Simulation summary

ZrCoCuSi2 (I-4m2)
functional: DFT (r2SCAN)
shear modulus: 101 GPa
Young's modulus: 252 GPa
Poisson ratio: 0.25
density: 6.48 g/cm³
hydrostatic bulk modulus: 169 GPa
universal anisotropy index: 0.15

cubic NbMo2Cr (F-43m, cubic)
functional: DFT (r2SCAN)
shear modulus: 90.9 GPa
Young's modulus: 239 GPa
Poisson ratio: 0.32
density: 9.17 g/cm³
hydrostatic bulk modulus: 218 GPa
universal anisotropy index: 0.71

Ba3Zn5 (P63/mmc)
functional: DFT (r2SCAN)
shear modulus: 13.9 GPa
Young's modulus: 36.4 GPa
Poisson ratio: 0.31
density: 5.55 g/cm³
hydrostatic bulk modulus: 31.6 GPa
universal anisotropy index: 0.15

hexagonal Ca3AgIn3Si2 (P-62m, hexagonal)
functional: DFT (r2SCAN)
shear modulus: 40.2 GPa
Young's modulus: 97.9 GPa
Poisson ratio: 0.22
density: 4.98 g/cm³
hydrostatic bulk modulus: 57.4 GPa
universal anisotropy index: 0.09

trigonal Yb2O2Se (P-3m1, trigonal)
functional: DFT (r2SCAN)
shear modulus: 56.3 GPa
Young's modulus: 144 GPa
Poisson ratio: 0.28
density: 9.13 g/cm³
hydrostatic bulk modulus: 106 GPa
universal anisotropy index: 0.20

tetragonal Mo3B2 (P4/mbm, tetragonal)
functional: DFT (r2SCAN)
shear modulus: 183 GPa
Young's modulus: 461 GPa
Poisson ratio: 0.26
density: 9.05 g/cm³
hydrostatic bulk modulus: 315 GPa
universal anisotropy index: 0.05
experiment: density 9.071 g/cm³ (X-ray density)

Ba4Zn4N (I4/mmm)
functional: DFT (r2SCAN)
shear modulus: 14.0 GPa
Young's modulus: 35.6 GPa
Poisson ratio: 0.27
density: 5.04 g/cm³
hydrostatic bulk modulus: 25.5 GPa
universal anisotropy index: 0.14

orthorhombic La2CuAu (Amm2, orthorhombic)
functional: DFT (r2SCAN)
shear modulus: 13.2 GPa
Young's modulus: 37.0 GPa
Poisson ratio: 0.40
density: 8.41 g/cm³
hydrostatic bulk modulus: 60.3 GPa
universal anisotropy index: 3.4

cubic Pb7SnTe8 (Fm-3m, cubic)
functional: r²SCAN+rVV10
shear modulus: 28.0 GPa
Young's modulus: 69.5 GPa
Poisson ratio: 0.24
density: 7.93 g/cm³
hydrostatic bulk modulus: 45.0 GPa
universal anisotropy index: 2.6

YTa2Al4 (I4/mmm)
functional: DFT (r2SCAN)
shear modulus: 90.0 GPa
Young's modulus: 219 GPa
Poisson ratio: 0.22
density: 7.23 g/cm³
hydrostatic bulk modulus: 129 GPa
universal anisotropy index: 0.24

HfZr2Sb3 (Cmcm)
functional: DFT (r2SCAN)
shear modulus: 60.4 GPa
Young's modulus: 150 GPa
Poisson ratio: 0.25
density: 8.56 g/cm³
hydrostatic bulk modulus: 96.8 GPa
universal anisotropy index: 0.94

gamma-CuMoO4
functional: DFT (r2SCAN)
shear modulus: 39.2 GPa
Young's modulus: 103 GPa
Poisson ratio: 0.31
density: 4.86 g/cm³
hydrostatic bulk modulus: 72.8 GPa
universal anisotropy index: 2.2
experiment: CuMoO4 (α, P-1): bulk modulus 67 GPa (powder, second-order Birch-Murnaghan fit, B0' fixed at 4, high-pressure XRD)